Simulation summary

When F2 on hydroxylated wz-ZnO(0001) with 5.6 nm⁻² bridging OH (coverage 0.92 per nm², reacted: split into 2 × F (on Zn), 1 F-F bond opened) is calculated with r2SCAN+rVV10 (remark: a self-trapped state could be lower; the gap nearly closes, so it's sensitive to the cell and method; the slab has an unscreened polarization field), the shortest bond from adsorbate F to surface Zn is 2.14 Å.